Computed values

At the DFT (PBEsol) level, Pca21-phase ZrO2 doped with 6.25% Y and 3.12% Ce (cation-site basis) and containing 1.56% compensating O vacancies (O-site basis) (zero external stress, random alloy modelled by one Zr29Y2CeO63 SQS) (remark: not checked against measurements) shows an arithmetic mean of the Voigt and Reuss bulk moduli of 202 GPa and a shear modulus G (VRH) of 92 GPa.
At the r2SCAN + T-matrix and Boltzmann transport level, the point defect Er_Ga in cubic AsGa (charge state 0, 1×10²⁰ defects per cm³) (remark: this method missed its lab check) shows an average defect scattering rate of 0.5 THz phonons from mass contrast alone of 0.023 ns⁻¹, an average defect scattering rate of 1 THz phonons from mass contrast alone of 0.59 ns⁻¹, an average defect scattering rate of 1.5 THz phonons from mass contrast alone of 9.5 ns⁻¹, an average defect scattering rate of 2 THz phonons from mass contrast alone of 54 ns⁻¹, an average defect scattering rate of 3 THz phonons from mass contrast alone of 20 ns⁻¹ and an average defect scattering rate of 4 THz phonons from mass contrast alone of 6.4 ns⁻¹.
According to scalar-relativistic r2SCAN, an isolated O⁰–Au⁰ atom pair (lowest electronic state found, interaction energy divided by the bare nuclear Coulomb repulsion) (remark: not checked against measurements) has a screening function at r = 0.2 Å of 0.217, a screening function at r = 0.25 Å of 0.168, a screening function at r = 0.3 Å of 0.130, a screening function at r = 0.35 Å of 0.102, a screening function at r = 0.4 Å of 0.0808 and a screening function at r = 0.45 Å of 0.0652.
At the r2SCAN meta-GGA level, Ni on the Si site at the Σ11 (113)[1-10] symmetric tilt grain boundary in fluorite NiSi2 (antisite coverage of 1 atom per 0.72 nm²) (remark: not checked against measurements) shows a Rice-Wang embrittlement energy per antisite atom, negative if embrittling, antisite atom left where cleavage leaves it of 1.39 eV, a change in the work of separation per area (antisite atom left where the cleavage finds it) of 0.31 J/m² and a free-surface segregation energy from a substitutional site in bulk NiSi2 (negative if bound) (antisite atom left where the cleavage finds it) of 1.63 eV.
According to r2SCAN meta-GGA, an Ga atom dissolved interstitially in amorphous InGaZnO4 (in charge state +3, mean value across supercells) (remark: not checked against measurements; a learned potential made the glass) has a migration energy barrier to a distance of 10 Å, referenced to the lowest site of 2.88 eV.
At the r2SCAN+rVV10 level, the etch reaction Mo(s) + 2 Hhfac(g) → Mo(hfac)2(g) + H2(g) of bulk Mo in Im-3m (remark: another spin state is close in energy) shows an overall reaction energy, normalized per atom removed of 1.04 eV.
According to transition-state theory on r2SCAN+rVV10, the reaction Mo(PhEt)2 → C16H19Mo* + H* (by C-H scission, on the surface's metal atoms; Mo(PhEt)2 = bis(ethylbenzene)molybdenum) at a full inhibitor layer of 3-hexyne (bound by hexyne → C6H9* + ½ H2; 2.8 per nm²), less one molecule per cell, on clean (100)-oriented TiN surface (supercell area 1.78 nm², p_gas = 10 Pa) (remark: not checked against measurements; an unconfirmed saddle; with estimated vibrations) has an Arrhenius activation energy Ea with the adsorbed state as initial state, T = 250 °C of 1.27 eV, a log10 of the attempt frequency for reaction from the adsorbed state in s⁻¹ at 250 °C of 12.8 and a log10 of the rate constant from the adsorbed state in s⁻¹ at 250 °C of 0.6.
According to r2SCAN meta-GGA, heavily doped Si (Fd-3m) with Ga substituting for 0.463% of the host atoms (2.3×10²⁰ cm⁻³) (periodic dopants in charge state q = 0, undoped lattice parameters from r2SCAN, w/o SOC) (remark: not checked against measurements) has a depth of the Fermi level below the VBM (pristine host, same hole density, compensating jellium) of 0.118 eV.
According to r2SCAN meta-GGA, Cl substituting for Si at the metastable form of the coincidence interface of C54 TiSi2(001) with N-terminated wurtzite AlN(000-1) (most stable site, one solute atom per 0.79 nm², matched at 4:9 surface cells, rotated by 0.1°, AlN strained by 2.5% and 1.9%, with a the shortest axis and c the longest) (remark: an idealized interface, with no sites tried inside the AlN; the clean interface may be only metastable) has a distance between the chlorine solute and its closest titanium neighbor of 2.32 Å, a distance between the chlorine solute and its closest aluminum neighbor of 2.67 Å, a distance between the chlorine solute and its closest nitrogen neighbor of 2.73 Å, a distance between the chlorine solute and its closest silicon neighbor of 3.02 Å, a Bader charge of the Cl solute of -0.76 e and a Voronoi volume VV of solute Cl of 19.8 Å³.
At the r2SCAN meta-GGA level, a Ga atom (bonded to 5 O; 2.72 Å from the defect) at interstitial H (charge +1; as a hydroxyl; nearest metals Ga at 2.4 Å, Ga at 2.4 Å, Ga at 2.7 Å, Ga at 2.7 Å and Ga at 2.7 Å) in amorphous Ga2O3 (remark: such values missed their lab check; a learned potential made the glass) shows a nuclear quadrupole coupling constant C_Q of ⁷¹Ga of 15.9 MHz and a η (EFG) of 0.87.
At the ωB97X-D3(BJ) level, gaseous NEtMe⁻ (singlet, anion of: ethylmethylaminyl radical) shows a lowest net charge of one CH3 group from Hirshfeld population analysis of -0.23 e, a highest q_Hirshfeld among the CH3 groups of -0.13 e, a Hirshfeld charge of the CH2 group of -0.16 e and a N partial atomic charge (Hirshfeld) of -0.48 e.
At the rev-vdW-DF2 level, the cyclo[C(CH2CH3)CH2CH2CH2CH2] surface species on ruthenium (10-11) shows a q_ads (Bader) of -0.10 e, a ΔΦ_ads at an area of 0.93 nm² per adsorbate of -1.24 eV and a highest harmonic wavenumber of the adsorbate of 3014 cm^-1.